U(PO4)(OH) (space group Cmce); HSE06; magnitude of the largest U magnetic moment within atomic spheres 1.70 μ_B
MgSc2V2O8 (space group C2); r²SCAN+U; valence band effective density of states N_v at 300 K 2.9e+20 cm⁻³; splitting between the top valence band and the next same-spin band 0.20 eV; ΔE to VB top of opposite spin 1.89 eV
TlPuO (space group P4/nmm); r²SCAN; Pu local moment 4.36 μ_B; O local moment -0.05 μ_B
Ca2ZrTiGe2O10 (space group P-1); r²SCAN shifted to the HSE06 gap; direct absorption edge (α = 1 μm⁻¹) 5.16 eV; theoretical absorption onset relative to the band gap 0.23 eV; direct absorption edge (α = 10 μm⁻¹) 5.54 eV; α at 589 nm (direct transitions only) 0.00 per μm; ideal solar cell efficiency for a 0.5 μm thick absorber with direct absorption only 0.0 %
Al2WO6 (space group P4_2/mnm); r²SCAN; Al 3p electron count per atom (filled states) 0.6; occupied Al 3p band center relative to the valence band maximum -4.72 eV; W 5d electron count per atom (filled states) 3.0; occupied W 5d band center relative to the valence band maximum -5.11 eV; O 2p electron count per atom (filled states) 5.0; occupied O 2p band center relative to the valence band maximum -3.27 eV
NbMoFe4 (space group F-43m); r²SCAN; interband ε_2 at 3 eV 18; interband ε_2 at 5 eV 10
BaThSb2 (space group R-3m); r²SCAN+rVV10 shifted to the HSE06 gap; theoretical absorption onset relative to the band gap 0.54 eV; direct absorption edge (α = 10 μm⁻¹) 1.03 eV; α at 589 nm (direct transitions only) 34 per μm; ideal solar cell efficiency for a 0.5 μm thick absorber with direct absorption only 3.0 %
LaZn4Si3 (space group P4/mmm); r²SCAN; small-sphere absorption in water over the 400–700 nm range 12 μm²/μm³; small-sphere absorption in water over the 700–1350 nm range 2.7 μm²/μm³
Ca2Mg3Al (space group R-3m); r²SCAN; formation energy -0.16 eV/atom
Hf2SiP3 (space group P-4m2); r²SCAN; R at λ = 450 nm 47 %; R at λ = 550 nm 47 %; R at λ = 633 nm 44 %; R at λ = 650 nm 43 %
cobalt(III) phosphate (space group P2_1/c); r²SCAN+U; average volume per atom 13.8 A^3/atom
CuCoBr4 (space group I-4); HSE06; magnitude of the largest Co magnetic moment within atomic spheres 2.61 μ_B; magnitude of the largest Cu magnetic moment within atomic spheres 0.58 μ_B